Calculated properties

According to r2SCAN with HSE06 band edges, the P_Si defect in petedunnite (CaO6Si2Zn) has a transition level above valence band (+1/-1) of 4.64 eV and a transition level below conduction band (+1/-1) of 1.53 eV.